gas-phase dissociation Sn(nBu)Cl3⁺ → SnCl3 + nBu⁺ (rearranged) | ωB97M-V//ωB97X-D3(BJ) (remark: not checked against measurements) | energy change on dissociation at 0 K: 0.06 eV
bare a-InGaZnO4, surface In atom (bonded to 4 O; 4.2 Å below the adsorbate-free surface's top heavy atom) beside reacted F2 (split into F (on Ga and Zn) and F (on Zn)), adsorption density 0.86 nm⁻² | r2SCAN+rVV10 (remark: one small patch, and a learned potential made the glass; other products may be lower) | smallest bond length d(In–O): 2.04 Å | longest In–O bond: 2.09 Å
dissociative attachment process e + MoO2I → O⁻ + MoOI in the gas phase | B2GP-PLYP-D3(BJ)//ωB97X-D3(BJ) (remark: not checked against measurements) | thermochemical threshold at 0 K: 5.15 eV
gas-phase dissociative electron attachment e⁻ + Zr(NMe2) → Zr + NMe2⁻ | B2GP-PLYP-D3(BJ)//ωB97X-D3(BJ) (remark: not checked against measurements; a ground state's spin is unsure; an atom's spin-orbit lowering may be too small) | thermochemical threshold at 0 K: 3.08 eV
clean (110) facet of Cu, aniline adsorbed, cell footprint 1.08 nm² | RPBE//r2SCAN+rVV10 (remark: not checked against measurements) | adsorption energy of the intact molecule, negative when bound: 0.38 eV
a free-standing (010) film of 8 cation layers cut from monoclinic (P21/c) Hf0.5Zr0.5O2, Hf and Zr in alternate planes, bare | PBEsol on r2SCAN+rVV10 geometries (remark: not checked against measurements) | γ_surf (mean of both faces): 1.4 J m-2 | excess energy over the monoclinic bulk crystal (space group P21/c): 293.2 meV per cation | absolute vacuum-level difference between the two surfaces: 0.02 eV
wolfram (space group Im-3m, No. 229), pure shear stress on the (112) plane in the [11-1] direction | DFT (r2SCAN) | strain perpendicular to the slip plane at a shear strain of 21%: 3.8 % | strain perpendicular to the slip plane at a shear strain of 24.5%: 4.3 % | strain perpendicular to the slip plane at a shear strain of 28%: 4.8 %
amorphous In-Ga-Zn oxide (In:Ga:Zn = 3:2:1), O atom (bonded to 4 In; 3.25 Å from the defect) at an O vacancy holding one H (charge +1; as H on metal; the missing O was bonded to 2 In, 1 Ga and 1 Zn; nearest metals Ga at 1.9 Å, Zn at 2.5 Å, In at 2.7 Å, In at 3.1 Å and In at 3.6 Å) | DFT (r2SCAN) (remark: such values missed their lab check; a learned potential made the glass) | NQCC C_Q for ¹⁷O: 2.39 MHz | quadrupolar asymmetry parameter ηQ: 0.72
an isolated pair of neutral Nb and Sn atoms, lowest electronic state found, classical scattering by the repulsive part of the potential, by centre-of-mass energy | scalar-relativistic r2SCAN (remark: not checked against measurements) | cross section for momentum transfer at an energy of 100 eV: 5.35 Å² | cross section for momentum transfer at an energy of 300 eV: 3.35 Å² | cross section for momentum transfer at an energy of 1000 eV: 1.86 Å² | cross section for momentum transfer at an energy of 3000 eV: 1.01 Å²
c-elemental silicon, N_i defect, ground-state configuration in each charge state | hybrid DFT (HSE06) | ΔEf (q = -1, EF = E_VBM) at a hydrostatic volume change ΔV/V0 = -1.5%: 92 meV | ΔEf (q = -1, EF = E_VBM) at a hydrostatic volume change ΔV/V0 = +1.5%: -94 meV | change in defect formation energy at +2% biaxial strain in the (001) plane, most favorable orientation, charge state -1, Fermi level at the VBM: -334 meV | change in defect formation energy at -1% strain under uniaxial stress along [110] for charge state -1, most favorable orientation, Fermi level at the VBM: -99 meV | change in defect formation energy at +1% strain under uniaxial stress along [110] for charge state -1, most favorable orientation, Fermi level at the VBM: -138 meV
reaction CO2* → CO* + O* on Al/Ni-terminated NiAl(110) precovered with 4.3 CO per nm², 0.94 nm² of surface per periodic cell | harmonic transition-state theory on RPBE//rev-vdW-DF2 (remark: any barrier to entering the layer is left out; the saddle is mainly another motion than the bond's breaking) | base-10 logarithm of the reaction probability per incident gas molecule at 300 °C, if not blocked by the layer: -9.0
densified SiO2 glass, one Cl2 molecule, at the minimum-energy site of one simulation cell, centre 2.18 Å from the closest atom of the guest-free glass, closest contact Cl···O = 2.44 Å | rev-vdW-DF2 on r2SCAN+rVV10 geometries (remark: not checked against measurements; the glass is a bond-switching model; for the intact gas, which may also react with the glass) | insertion energy (from the gas phase, negative when bound): 1.02 eV
SiC (space group P63mc), Cu on Si's site at the Si core of the basal 30° Shockley partial, 4H polytype, Burgers vector 1/3⟨1-100⟩, line along ⟨11-20⟩, glide plane (0001), core structure: glide set, with its core atoms paired along the line, one defect per 12.3 Å of line | DFT (r2SCAN) | dNN(Cu) at the dislocation core, q = 0: 1.89 Å | Loewdin partial charge of the copper atom at the dislocation core, for overall defect charge 0: 0.98 e | Hirshfeld-projected atomic moment of copper at the dislocation core for defect charge 0: 0.34 μB | distance from the dislocation core center to the most stable site, q = 0: 0.3 Å | excess Voronoi volume, in the undecorated dislocation core, of the lowest-energy site for defect charge 0: 11.6 %
gaseous Ir(C12H21Si)(C2H4)2 (C12H21Si has SMILES Cc1c(C)c([Si](C)(C)C)[c-](C)c1C), from the crystal with space group P-1, 2 formula units per primitive cell, hypothetical packing copied from the Rh analogue | rev-vdW-DF2 | μ: 2.49 D | average Ir–C bond length: 2.195 Å
Dy-doped monoclinic ZrO2 (P21/c) with Dy on 6.25% of cation sites and charge-compensating vacancies on 1.56% of O sites, stress-free, Zr30Dy2O63 SQS supercell, one configuration | r2SCAN+rVV10 | mean Bader net atomic charge on dysprosium: 2.20 e | mean Bader net atomic charge on zirconium: 2.68 e | mean Bader net atomic charge on oxygen: -1.35 e
free-standing fluorite (Fm-3m) CeO2(110) slab with 9 cation layers, no adsorbates | one-shot HSE06 on r2SCAN+rVV10 orbitals and geometries (remark: not checked against measurements; the k-mesh can miss a band edge) | ionisation energy I (mean of top and bottom faces): 5.67 eV
GaF3(01-12), fivefold site, reaction Ga(CH3)* + 2 F* → Ga vacancy + GaF2(CH3)(g) at a top Ga atom (originally bonded to 5 F), simulation cell with a 2.01 nm² cross-section parallel to the surface | RPBE//r2SCAN+rVV10 (remark: not checked against measurements; a state may be metastable) | desorption energy of the etching product: 1.10 eV
gaseous triethylamine (NEt3), C atom (bonded to 3 H and C; one of 3 alike), isolated molecule | HSE06 ΔSCF on r2SCAN+rVV10 geometries | C 1s core ionization energy (vacuum-level reference, calibrated using one measured peak): 290.37 eV | shift in C 1s core ionisation energy relative to carbon attached to 4 H in CH4 gas: -0.47 eV
amorphous multicomponent oxide with In, Ga and Zn cations in a mole ratio of 1:4:1, Ga atom (bonded to 4 O; 3.28 Å from the defect) at an O vacancy (charge 0; the missing O was bonded to 1 In and 2 Ga; nearest metals In at 1.1 Å, Ga at 1.5 Å, Ga at 3.2 Å, Ga at 3.3 Å and Ga at 3.4 Å) | HSE06 on r2SCAN geometries (remark: such values missed their lab check; a learned potential made the glass; includes a lasting rearrangement of the glass) | ⁷¹Ga QCC (C_Q): -16.2 MHz
amorphous In-Ga-O with In:Ga = 1:5, Ga atom (with a share of the trapped electrons; neighbours O at 1.86, 1.88 and 1.89 Å; nearest metal Ga at 2.56 Å; 1.65 Å from the defect) at an O vacancy (charge 0; the missing O was bonded to 4 Ga; nearest metals Ga at 1.3 Å, Ga at 1.6 Å, Ga at 2.3 Å, Ga at 2.3 Å and Ga at 3.4 Å) | LAK ΔSCF on r2SCAN geometries (remark: not checked against measurements; a learned potential made the glass) | Ga 2p chemical shift in binding energy, referenced to the average of all Ga sites in the defect-free film: -0.54 eV
gas-phase ligand exchange NiCp2 + AlCl3 → NiCpCl + AlCpCl2 | PW6B95-D3(BJ)//ωB97X-D3(BJ) (remark: not checked against measurements) | enthalpy change from reactants to products at 298 K: 52.6 kJ mol⁻¹
Zr9Ni11 (space group I4/m, No. 87), cell and coordinates from the r²SCAN meta-GGA | HSE06 + Boltzmann transport with a constant mean free path (remark: the same calculation in r2SCAN missed its lab check) | ordinary Hall coefficient for B ∥ a and ωcτ ≪ 1 at 295 K (RH < 0 for electrons): 8.02 ×10⁻¹⁰ m³/C | RH (ordinary, B → 0, B ∥ c, T = 295 K, negative if electron-like): 7.39 ×10⁻¹⁰ m³/C | ordinary ⟨RH⟩ (295 K, B → 0, orientation average): 7.81 ×10⁻¹⁰ m³/C
polar orthorhombic (Pca21) HfO2 with In on 3.12% of the cation sites and Ta on 3.12% of the cation sites, stress-free, one quasi-random Hf30InTaO64 cell, uniform polarization reversal through the tetragonal structure | DFT (LDA) (remark: not checked against measurements) | polarization reversal barrier: 76.5 meV per formula unit | energy difference between the reversed and initial states at fixed dopant positions: -0.6 meV per formula unit | spontaneous polarization Ps (half the switched charge along c): 56.7 μC cm⁻²
the gas-phase dissociative ionization e⁻ + nPrCOOH → CH3CH2CH2CO⁺ + OH + 2 e⁻, parent molecule: butyric acid | B2GP-PLYP-D3(BJ)//ωB97X-D3(BJ) (remark: this method's mean absolute error is over its lab check's limit) | thermochemical threshold at 0 K: 11.15 eV